[HSE06@PBE] Mo2S2SeTe (P3m1), +3% biaxial strain in the (0001) plane: computed minimum direct energy gap = 1.496 eV
[r²SCAN] TlGeBrI2 (Cm, monoclinic): computed minimum direct energy gap = 0.968 eV